## SiO2 film on the Si(111) substrate, Si atom (bonded to 4 Si at 2.31 to 2.35 Å; 4.0 Å from the defect's centre; 4.2 Å into the Si from the interface) at a Si vacancy (charge -1; spin moment 1 μB; 0.9 Å into the Si from the interface) in a stack
HSE06 results
remark: one small model of the interface; the carrier is trapped on other atoms nearby
net charge on Si from ground-state IAO population analysis: -0.01 e